Calculated properties

When monoclinic Mg4Sn2S3Se3 in Cm is calculated with PBEsol, the Voigt–Reuss–Hill shear modulus is 34.06 GPa, the Young's modulus (Voigt–Reuss–Hill average) is 86.29 GPa, the Poisson's ratio ν_H in the Hill approximation is 0.267, the longitudinal sound velocity v_l (polycrystalline) is 4.950 km/s and the transverse acoustic velocity v_T in polycrystalline form is 2.792 km/s.
When YSc2Ge4 in Immm (on the lattice of YSc2Si4) is calculated with PET-OMat-S (machine-learned potential), the Voigt–Reuss–Hill shear modulus is 58.13 GPa, the Young's modulus (Voigt–Reuss–Hill average) is 149.6 GPa, the Poisson's ratio ν_H in the Hill approximation is 0.287, the longitudinal sound velocity v_l (polycrystalline) is 5.677 km/s, the transverse acoustic velocity v_T in polycrystalline form is 3.103 km/s and the elastic Debye temperature θ_D is 389.9 K.
When AlAs (F-43m) is measured, the shear modulus is 42.4 GPa and the Young's modulus is 116 GPa. We ran MACE-MPA-0 (machine-learned potential) on NiAs-type aluminium arsenide and found that its Voigt–Reuss–Hill shear modulus is 34.79 GPa, its Young's modulus (Voigt–Reuss–Hill average) is 91.33 GPa, its single-crystal elastic constant C11 is 118.9 GPa, its single-crystal elastic constant C12 is 57.58 GPa, its single-crystal elastic constant C13 is 58.39 GPa and its single-crystal elastic constant C33 is 148.6 GPa.
When Ni2CuGa in P4/mmm is calculated with PET-OMat-S (machine-learned potential), the Voigt–Reuss–Hill shear modulus is 72.60 GPa, the Young's modulus (Voigt–Reuss–Hill average) is 190.1 GPa, the single-crystal elastic constant C11 is 242.6 GPa, the single-crystal elastic constant C12 is 112.8 GPa, the single-crystal elastic constant C13 is 143.6 GPa and the single-crystal elastic constant C33 is 210.8 GPa.